Simulation summary

gas-phase reaction AsMe2(NEtMe) → AsMe2 + NEtMe
functional: PBE0-D3(BJ)
r(As-N), leaving ligand, reactant geometry: 1.854 Å
total Wiberg-Mayer bond index to the leaving ligand: 0.90
relaxed force constant of the breaking bond: 279 N/m
q_Bader(LG), reactant (LG = leaving group): -0.49 e
electronic dissociation energy to unrelaxed fragments: 249 kJ mol⁻¹

gas-phase reaction AsCl2(NCO) → AsCl2 + NCO
functional: PBE0-D3(BJ)
r(As-N), leaving ligand, reactant geometry: 1.831 Å
total Wiberg-Mayer bond index to the leaving ligand: 0.85
relaxed force constant of the breaking bond: 282 N/m
q_Bader(LG), reactant (LG = leaving group): -0.55 e
electronic dissociation energy to unrelaxed fragments: 324 kJ mol⁻¹

gas-phase reaction As(hmds)3 → As(hmds)2 + hmds, hmds: bis(trimethylsilyl)amido
functional: PBE0-D3(BJ)
r(As-N), leaving ligand, reactant geometry: 1.885 Å
total Wiberg-Mayer bond index to the leaving ligand: 0.86
relaxed force constant of the breaking bond: 233 N/m
q_Bader(LG), reactant (LG = leaving group): -0.50 e
electronic dissociation energy to unrelaxed fragments: 324 kJ mol⁻¹